First-principles data

Q: What does r2SCAN give for Fe7Al (Pm-3)?
A: The E_f is 0.00 eV per atom.

Q: What does r2SCAN+rVV10 give for Ni4AgZn4Al (P4/mmm)?
A: The shear modulus μ is 44 GPa and the E is 121 GPa.

Task: estimate the r2SCAN result for Ba3ScInN4 (Pnna).
Answer: calculated VBM–CBM gap 1.75 eV

Task: estimate the r2SCAN result for Ti5TaC5 (C2/m).
Answer: volume per atom 11.2 Å3/atom

Q: What does r2SCAN give for ZrNiPt (Pnma)?
A: The ρ is 11.68 g/cc, the energy above the convex hull of competing phases is 124 meV atom⁻¹, the E_coh is 6.09 eV per atom and the density of states at the Fermi energy is 0.54 per eV per atom.

Q: What does r2SCAN give for the (101) surface of KSrTiRuO6 (Pmmm) (remark: may be polar)?
A: The E_surf is 1.86 J m⁻².

Q: What does r2SCAN+rVV10 give for SbO(BF4) (P21)?
A: The shear modulus μ is 4 GPa and the E is 10 GPa.

Task: estimate the r2SCAN result for Ti2NbMo (Fm-3m).
Answer: magnetization M 0.00 μB per atom

Q: What does r2SCAN give for TmMnB4 (Pbam)?
A: The transport spin polarization for the optimal current direction is 24 %, the maximum altermagnetic splitting ΔE_max is 0.32 eV, the avg. altermagnetic splitting ΔE_avg is 0.048 eV and the E(lowest non-altermagnetic order) − E(lowest altermagnetic order) is 3.1 meV per magnetic atom.

Task: estimate the PBEsol+DMFT at 600 K with a fixed double counting, paramagnetic result for Ho2Mn2Fe2Si2CN (C2/m) (double counting: fixed, kelvin: 600) (remark: 4f levels left out; 4f moments left out).
Answer: band gap of the paramagnetic state from DMFT 0.0 eV, largest persistent on-site moment along one axis in the paramagnetic DMFT solution 2.13 μ_B and maximum DMFT instantaneous local moment √⟨m_z²⟩ 2.79 μ_B

Q: What does PBEsol give for Co5AlSi2 (P4/mmm)?
A: The ρ is 7.39 g/cc, the energy above the convex hull of competing phases is 97 meV atom⁻¹ and the density of states at the Fermi energy is 0.58 per eV per atom.

Task: estimate the PBEsol+DMFT at 600 K with a fixed double counting, paramagnetic result for CrRu3Ga2 (P-3m1) (double counting: fixed, kelvin: 600).
Answer: band gap of the paramagnetic state from DMFT 0.0 eV, local magnetic moment at long times in dynamical mean-field theory 2.30 μ_B and instantaneous on-site magnetic moment m_inst (DMFT) 2.81 μ_B

Task: estimate the r2SCAN+D4 result for CdSb (cadmium antimonide) (R-3m).
Answer: magnetization M 0.00 μB per atom

Task: estimate the r2SCAN result for YScO3 (yttrium scandate) (R-3).
Answer: volume per atom 13.0 Å3/atom

Task: estimate the r2SCAN result for RbN (P4/nmm).
Answer: largest atomic magnetic moment 0.15 μ_B, magnetisation μ_0M 0.00 T and magnitude of the spin polarisation of the Fermi-level density of states 0.00 %

Q: What does r2SCAN give for Ti3Mo (Immm)?
A: The bulk modulus K is 135 GPa.